| formula | symmetry | system | method | remark | result | experiment |
|---|---|---|---|---|---|---|
| cubic Au3In | No. 221 | - | mBEEF | - | E_form -0.1 eV per atom | - |
| trigonal Al3As2Sb | No. 156 | - | r2SCAN | - | m_e* 0.33 m0 | - |
| triclinic Co4Sb3AsS4 | No. 1 | - | PBEsol | - | speed of sound (shear waves, polycrystal) 3.663 km/s; Debye temperature Θ_D from the average sound velocity 484.1 K | - |
| HfTiO4 | I41md | - | SCAN | - | theoretical VBM–CBM gap 2.8 eV | HfTiO4 (orthorhombic, Pbcn): optical gap = 3.42 eV (film, annealed, indirect allowed transition, XPS Hf:Ti 0.38:0.62, optical absorption) |
| trigonal NaAlMo2O8 | No. 164 | - | r2SCAN | - | m_e* 2.73 m0 | - |
| graphite (C) | No. 194 | +2% [1-100] uniaxial strain, lateral dimensions fixed | r2SCAN+rVV10 | - | energy difference ΔE with respect to the unstrained lattice 11.67 meV/atom; stress along the uniaxial loading direction (positive for tension) 21.08 GPa | - |
| orthorhombic CsVS3 | No. 20 | - | PET-OMat-S (machine-learned potential) | - | E_form -1.0 eV per atom | - |
| trigonal PtZr3SSe7 | No. 156 | - | r2SCAN+rVV10 | - | theoretical lowest direct band-gap energy E_dir 0.905 eV | - |
| rhombohedral ordered CdS0.25Se0.75 | No. 160 | - | HSEsol | - | theoretical lowest direct band-gap energy E_dir 1.400 eV | - |
| NiAs-type MgSe | - | - | r2SCAN | - | lattice parameter a 3.841 Å; cell length c 6.404 Å; mass density 4.192 g/cm³; average nearest-neighbor distance 2.735 Å; minimum distance from Mg to any other atom 2.735 Å | MgSe (phase not stated): density = 4.21 g/cm³ |
| tetragonal Cu3AuZn4 | No. 123 | using the Pt3AuZn4 cell parameters | HISS+SOC | - | theoretical VBM–CBM gap 0.0 eV | - |
| orthorhombic AgCuIn2 | No. 38 | - | optB88-vdW | - | density of states within about 0.2 eV of the Fermi energy 0.302 states/eV per atom | - |
| rhombohedral InTaF6 | No. 148 | - | HSE06 | - | theoretical lowest direct band-gap energy E_dir 4.994 eV | - |
| monoclinic ScSbSe3 | No. 11 | - | r2SCAN | - | theoretical lowest direct band-gap energy E_dir 1.150 eV | - |
| rhombohedral AgPbSeI | No. 160 | using the NaPbSeI cell parameters | HSE06 | - | theoretical VBM–CBM gap 2.0 eV | - |
| rhombohedral Na2SrGeBr6 | No. 146 | using the Na2SrSnBr6 cell parameters | PBEsol | without LO-TO splitting | highest Γ-point phonon frequency 158 cm⁻¹ | - |
| orthorhombic ZnP2 | No. 33 | - | r2SCAN+rVV10 | - | m_e* 0.48 m0 | - |
| monoclinic Ti7MnGe4 | No. 12 | - | PBEsol | without LO-TO splitting | highest Γ-point phonon frequency 364 cm⁻¹ | - |
| cubic IrNi3 | No. 221 | - | BLYP | doubtful | average electron speed at the Fermi level 2.438 10⁵ m/s | - |
| tetragonal LaAgMgIn4 | No. 123 | - | r2SCAN | - | lattice parameter a 4.865 Å; cell length c 7.508 Å; mass density 6.823 g/cm³; average nearest-neighbor distance 2.998 Å | - |
| tetragonal K2Li2SeTe | No. 99 | [110] axis strained uniaxially by +2.4% | LDA | - | frequency of the lowest Γ-point optical mode (negative values denote imaginary frequencies) 81.12 cm⁻¹; mean high-frequency relative permittivity 4.456; long-wavelength refractive index n_∞ averaged over polarisation directions 2.111 | - |
| TaCu2In | Fm-3m | - | WC | - | density of states within about 0.2 eV of the Fermi energy 0.493 states/eV per atom; average electron speed at the Fermi level 3.575 10⁵ m/s | - |
| cubic Sr3GeO5 | No. 215 | at 10 GPa | TPSSh | - | theoretical lowest direct band-gap energy E_dir 3.675 eV | - |
| LiInGe2O6 | R3 | - | r2SCAN | - | m_e* 0.28 m0 | - |